Simulation summary

Within r2SCAN+rVV10, LiSnBr₃ in R3c is found to have a volume of 28.7 Å³ per atom.